O vacancy with added F near the amorphous Al$_{2}$O$_{3}$/amorphous SiO$_{2}$ interface, within non-crystalline SiO$_{2}$, 0.5 Å from interface no. 1 by DFT (r2SCAN) (remark: one site in one model; includes a wider rearrangement of the stack; not checked against measurements) -> binding energy (positive if bound) relative to a free F atom (charge +1 before and after) 7.34 eV, binding energy (positive if bound) relative to a free F atom (Fermi level at mid-gap of amorphous Al2O3) 5.85 eV, binding energy (positive if bound) relative to a free F atom (Fermi level at the CBM of amorphous Al2O3) 5.61 eV
Si dangling bond (backed by two C and one N) with an added F near the nitrided SiO$_{2}$/4H-SiC(11$\bar{2}$0) interface, 4H-SiC side, 0.7 Å from interface no. 1 by HISS (remark: one site in one model; the site was built around H, so may be tight; a lower structure may be missing; not checked against measurements) -> binding energy (positive if bound) relative to a free F atom (charge 0 before and after) 6.72 eV, binding energy (positive if bound) relative to a free F atom (Fermi level at the VBM of 4H-SiC) 5.08 eV, binding energy (positive if bound) relative to a free F atom (Fermi level at mid-gap of 4H-SiC) 6.72 eV, binding energy (positive if bound) relative to a free F atom (Fermi level at the CBM of 4H-SiC) 6.27 eV